{"formula": "Zn3GeTe", "sg": "Pmmm", "xc": "DFT (LDA)", "density [g/cm³]": 6.260, "mean distance to the nearest neighbour [Å]": 2.513, "lattice constant a [Å]": 4.152, "lattice constant b [Å]": 4.881, "mean distance from the Ge site to its 6 nearest neighbours [Å]": 2.460}
{"formula": "RhCoPtAl3", "sg": "#99", "xc": "DFT-PBE", "density of states within about 0.2 eV of the Fermi level [states/eV per atom]": 0.400, "spin polarisation near the Fermi level [%]": 22.87, "largest spin moment on one atom [μB]": 0.735}
{"formula": "Sr4P3", "sg": "#220", "xc": "PET-OMat-S (machine-learned potential)", "formation energy [eV per atom]": -1.02}
{"formula": "Ge3Si5", "sg": "#38", "case": "+3% biaxial strain in the (001) plane", "xc": "DFT-r2SCAN", "longest distance from Ge to its first shell of neighbours [Å]": 2.438, "strain normal to the (001) plane [%]": -2.172}